Calculated properties

1. a-SiO2 (4.1 OH/nm²), reaction O-[C4H12NSi]* + Zr(NMe2)4 → O-Zr(NMe2)3* + [C4H12NSi]NMe2 (Zr(NMe2)4 = tetrakis(dimethylamido)zirconium) at a full inhibitor layer of bis(dimethylamino)dimethylsilane (bound by SiMe2(NMe2)2 + H* → SiC4H12N* + C2H7N; 2.1 per nm²), less one molecule per cell,, 1.45 nm² surface unit cell, gas-phase pressure of 10 Pa: transition-state theory on rev-vdW-DF2//r2SCAN+rVV10 (remark: not checked against measurements; one patch of a glass that a learned potential made; the reference layer relaxed to a lower form; the slab has a lower form; with estimated vibrations) log10(net TOF / s⁻¹) at 150 °C, without competing reactions -15.8, log10(net TOF / s⁻¹) at 250 °C, without competing reactions -13.8, log10(net TOF / s⁻¹) at 350 °C, without competing reactions -12.4
2. I-substituted Rh(111) (one host atom replaced in the top layer), I does not stay on-site when relaxed: rev-vdW-DF2 signed vertical distance of I above the clean slab's top atoms 1.28 Å, I offset from the lattice site 1.35 Å, distance from the iodine atom to its nearest rhodium neighbor 2.69 Å, partial charge on I from Bader analysis -0.02 e, maximum relaxation distance of any host atom 0.09 Å
3. reactant complex of the gas-phase reaction Hf(CH3)2Cp2 + SiF(OH)(OSiH3)2 → Hf(OSiF(OSiH3)2)(CH3)Cp2 + CH4, singlet; second reactant: a molecular model of a silanol beside a fluoride; surface modeled: silica: PBE0-D3(BJ)//ωB97X-D3(BJ) (remark: not checked against measurements) 298 K enthalpy referenced to the isolated reactants -29.1 kJ mol⁻¹
4. polar orthorhombic (Pca21) ZrO2 with Ge on 6.25% of the cation sites, (001) film at -1% biaxial strain, one quasi-random Zr30Ge2O64 cell, lowest unconstrained path found for polarization reversal in 32 formula units: DFT-r2SCAN (remark: not checked against measurements; the path passes a structure below both polar states) ferroelectric switching barrier 6.4 meV per formula unit
5. initially bare Al(110), after adsorbing 4.4 Br per nm², 0.90 nm² cell: r2SCAN+rVV10 number of cleaved back bonds in the supercell 0.0
6. single copper atom on the (211) face of tungsten: transition-state theory on RPBE with PBEsol's prefactor (remark: the same calculation in r2SCAN+rVV10 missed its lab check on barriers) rate constant k_hop(25 °C) per path, second easiest direction 10 s⁻¹, rate constant k_hop(100 °C) per path, second easiest direction 2000 s⁻¹, rate constant k_hop(250 °C) per path, second easiest direction 810000 s⁻¹, rate constant k_hop(400 °C) per path, second easiest direction 2.3e+07 s⁻¹
7. Sc-doped tetragonal (P42/nmc) HfO2 with Sc on 12.5% of cation sites and compensating vacancies on 3.12% of O sites, on a (111) polar-phase template at -2% epitaxial strain, in its own energetically favored orientation, one Hf28Sc4O62 quasirandom configuration: r2SCAN+rVV10 (remark: not checked against measurements; the tetragonal cell is distorted, and is tetragonal only on average) ε_∞ (mean) 4.69
8. zinc blende Ge0.5Si0.5, chromium atom occupying a silicon lattice site (Cr_{Si}), ordered supercell, q = 0, 2 unpaired spins, defect density 1e20 cm⁻³: r2SCAN + T-matrix and Boltzmann transport (remark: this method missed its lab check; leaves out scattering by the defect's spin or reorientation; the real, disordered material conducts heat much less well) mean phonon-defect scattering rate τ⁻¹ at 0.5 THz from the mass perturbation V_M alone 0.0011 ns⁻¹, mean phonon-defect scattering rate τ⁻¹ at 1 THz from the mass perturbation V_M alone 0.019 ns⁻¹, mean phonon-defect scattering rate τ⁻¹ at 1.5 THz from the mass perturbation V_M alone 0.11 ns⁻¹, mean phonon-defect scattering rate τ⁻¹ at 2 THz from the mass perturbation V_M alone 0.53 ns⁻¹, mean phonon-defect scattering rate τ⁻¹ at 3 THz from the mass perturbation V_M alone 6.4 ns⁻¹, mean phonon-defect scattering rate τ⁻¹ at 4 THz from the mass perturbation V_M alone 4.2 ns⁻¹
9. first transition state in the aqueous cleavage of the Si-H bond of Si(NH2)3-H (a cluster model of hydrogen-rich nitride or polysilazane) by water, 3 further explicit waters, in pure water, associative path; at this point: Si-O forms and H transfer: ωB97M-V/SMD//B3LYP-D4 Wiberg index of the scissile Si–H bond to the leaving group 0.86, partial charge on the central Si from IAO population analysis 1.49 e, charge of the departing H atom in the intrinsic atomic orbital basis -0.22 e, Si-O Wiberg bond order (forming bond) 0.14
10. InMe3 adsorbed on Si(110), with one H on each top Si atom, non-dissociative adsorption, θ = 0.80 nm⁻²: r2SCAN+rVV10 shortest bond from adsorbate In to surface H 2.39 Å
11. amorphous InZnO_x (In/Zn = 5/1), O atom (bonded to 2 In and 1 Zn; 1.83 Å from the defect) at an O vacancy holding two H (charge +2; as one H on metal and a hydroxyl; the missing O was bonded to 3 In; nearest metals In at 2.1 Å, In at 2.1 Å, In at 2.3 Å, In at 3.4 Å and In at 3.6 Å): DFT-r2SCAN (remark: not checked against measurements; a learned potential made the glass; includes a lasting rearrangement of the glass; without the cell's charged background, about 0.2 eV higher per unit of positive charge; with the core hole its sign may differ) O 1s binding energy shift in the initial-state approximation, relative to the O mean in the pristine film 0.08 eV, defect-induced initial-state shift in the O 1s binding energy of the same atom 0.60 eV
12. amorphous InZnO_x (In/Zn = 1/2), Zn atom (neighbours O at 1.92, 1.97, 1.97 and 2.22 Å; nearest metal Zn at 2.59 Å; 3.13 Å from the defect) at interstitial H (charge +1; as a hydroxyl; nearest metals Zn at 2.5 Å, Zn at 2.5 Å, In at 2.7 Å, In at 2.9 Å and Zn at 3.1 Å): HSE06 on r2SCAN geometries (remark: such values missed their lab check; a learned potential made the glass; includes a lasting rearrangement of the glass) ⁶⁷Zn C_Q 26.5 MHz, EFG tensor asymmetry 0.81
13. Al adatom on Ir(111) precovered with 11.6 Al atoms per nm², supercell area of 1.03 nm²: RPBE//rev-vdW-DF2 (remark: the same calculation in rev-vdW-DF2 missed its lab check on clean surfaces; the surface itself rearranges; the layer rearranges into a higher form than its reference, and a lower one may exist; the search may have missed a lower arrangement of the layer) formation energy with solid elemental Al as reference -0.34 eV, shift in adsorption energy vs. the clean surface (positive if weaker) 0.56 eV
14. gas-phase dissociation WO(NMe2)⁺ → W(NMe2)⁺ + O: ωB97M-V//ωB97X-D3(BJ) (remark: not checked against measurements; a ground state's spin is unsure; spin-contaminated) energy change on dissociation at 0 K 6.50 eV
15. gaseous Re(CH3)F5: ωB97X-D3(BJ) μ 2.77 D
16. polar o-phase (Pca21) ZrO2 (010) film with 6 layers of metal ions and vacuum on both sides, polarization along c, H2O adsorbed on both sides, 4 per side per 27 Å² surface cell: one-shot HSE06 on r2SCAN+rVV10 orbitals and geometries (remark: not checked against measurements) relative energy ΔE taking the bulk m-phase (P21/c) and isolated H2O at 0 K as zero -104.4 meV per cation, energy of the parent bulk crystal relative to the bulk monoclinic (P21/c) phase 62.4 meV per cation
17. hydroxylated wurtzite ZnO(10-10), with 3.0 terminal OH, 3.0 bridging OH and 3.0 H2O per nm², reaction O-H* + SiMe3(NMe2) → O-SiMe3* + HNMe2 (first ligand exchange), 1.34 nm² supercell: rev-vdW-DF2//r2SCAN+rVV10 (remark: r2SCAN+rVV10 missed its lab check on barriers) ΔE‡ (from the adsorbed state) 0.62 eV, ΔE‡ measured from the infinitely separated reactants -0.05 eV, E_a,rev (from adsorbed products) 0.65 eV, effective energy barrier including the desorption step (largest climb from any state to any later state) 0.62 eV
18. a-InGaZnO (In:Ga:Zn = 2:1:1), O atom (bonded to 2 In and 2 Ga at 1.88 to 2.47 Å), pristine structure from quench run 3: HSE06 on r2SCAN geometries (remark: such values missed their lab check; a learned potential made the glass) NQCC C_Q for ¹⁷O -2.52 MHz
19. HfO2:Sr (Pca2₁, 3.12% cation-site substitution, 1.56% of O sites vacant for charge balance), (111) epitaxial film, biaxial strain of -3%, alloy modelled by one Hf31SrO63 SQS, spatially uniform switching via a tetragonal structure: HSE06 on r2SCAN+rVV10 geometries (remark: not checked against measurements; the tetragonal structure is no minimum here, so the path may pass by others) ferroelectric switching barrier 45.8 meV per formula unit
20. Si(110) topped by SiO2 and then HfO2, Si dangling bond (backed by three Si, a centre of the Pb family) near the interface, in the silicon, 0.8 Å away from interface 1 with SiO2, top (110) face: DFT-HSE06 (remark: one site in one model; this method failed its lab check) (0/-1) charge transition level above the Si VBM 0.90 eV, energy from the 0/-1 defect level up to the conduction band minimum of silicon 0.23 eV, E(0/-1) − E_V, with E_V of amorphous SiO2 4.44 eV, energy from the 0/-1 transition level up to the amorphous SiO2 CBM 3.03 eV, E(0/-1) − E_V, with E_V of amorphous HfO2 3.75 eV, energy from the 0/-1 transition level up to the amorphous HfO2 CBM 1.80 eV
21. gas-phase reaction AsMe2(iBu) → AsMe2 + iBu: a collision-limit estimate on PBE0-D3(BJ) (remark: not checked against measurements) maximum possible log10 k∞ at 200 °C, k∞ in s⁻¹ -8.3, maximum possible log10 k∞ at 300 °C, k∞ in s⁻¹ -3.3, maximum possible log10 k∞ at 400 °C, k∞ in s⁻¹ 0.1
22. amorphous MoO3 with 4.1 OH per nm² (a model of molybdenum's native oxide), reaction O-H* + Hf(MeCp)2Me(OMe) → O-Hf(MeCp)2Me* + MeOH (Hf(MeCp)2Me(OMe) = methoxo(methyl)bis(methylcyclopentadienyl)hafnium), 1.46 nm² cell: rev-vdW-DF2//r2SCAN+rVV10 (remark: r2SCAN+rVV10 missed its lab check on barriers; from a constrained structure, not a true saddle; one patch of a glass that a learned potential made) transition-state level, with the zero of energy at the separated reactants -0.83 eV
23. gaseous TiCpMe, name: (cyclopentadienyl)(methyl)titanium: PBE0-D3(BJ)//ωB97X-D3(BJ) (remark: the singlet is spin-contaminated, so the true gap is probably about twice this) singlet–triplet electronic energy gap (E_S − E_T) 0.32 eV
24. bixbyite In2O3 (Ia-3), Ga on In's site next to interstitial O, charge +2, C1 symmetry, local vibrational mode: the 2nd highest of 2, an asymmetric O-O-O stretch: HSE06 at r2SCAN's lattice (remark: its lab check passed, but had no case like this) harmonic wavenumber 880 cm-1
25. NH adsorbed on Si-terminated hexagonal MoSi2(10-11): r2SCAN+rVV10//rev-vdW-DF2 (remark: the same calculation in rev-vdW-DF2 missed its lab check) E_f (vs. NH3(g), H2(g)) -0.64 eV
26. Hf6PtAl2 (P-62m), r2SCAN structure: DFT-PBEsol average Fermi velocity 3.89 ×10⁵ m/s
27. clean TiN(100), reaction RuCp2 → C10H9Ru* + H* (by C-H scission, with the H going to the surface's N; RuCp2 = bis(cyclopentadienyl)ruthenium), surface cell area 1.16 nm²: optB88-vdW//r2SCAN+rVV10 (remark: not checked against measurements) ΔE_r for forming the adsorbed products from the non-interacting reactants 0.02 eV
28. alpha-Al2O3 (R-3c), C on Al's site next to Ca on Al's site, charge 0, C1 symmetry: DFT-r2SCAN mean C–O distance (defect C to 2 O neighbours) 1.268 Å, net μ_spin 0 Bohr magnetons
29. the reaction MoCp(CO)2(NO)* + O* → Mo(cyclo[CCHCHCHCH])(CO)2(NO)* + OH* on Mo(111): rev-vdW-DF2 (remark: this method missed its lab check; further bonds break past the saddle) activation energy E_a (reference: reactants adsorbed separately) 1.20 eV
30. amorphous InGaO_x (In/Ga = 1/1), O atom (bonded to 1 In and 2 Ga; 3.63 Å from the defect) at interstitial H (charge -1; as H on metal; nearest metals In at 1.8 Å, Ga at 2.7 Å, In at 2.8 Å, Ga at 2.9 Å and Ga at 3.1 Å): DFT-r2SCAN (remark: such values missed their lab check; a learned potential made the glass; usually not the lowest form at this charge) NQCC C_Q for ¹⁷O 5.20 MHz, EFG tensor asymmetry 0.48
31. gas-phase ion-pair formation e⁻ + Zr(OMe)3(SMe) → Zr(OMe)3⁺ + SMe⁻ + e⁻: r2SCAN-D4//ωB97X-D3(BJ) (remark: not checked against measurements) thermodynamic threshold energy at 0 K 7.71 eV
32. Sr-substituted m-phase ZrO2 (P21/c) with a Sr cation fraction of 6.25% and a compensating O-vacancy fraction of 3.12%, relaxed lattice parameters and positions (zero stress), one Zr30Sr2O62 SQS, no configurational averaging: DFT (LDA) (remark: not checked against measurements) calculated energy band gap (counting any defect levels) 3.32 eV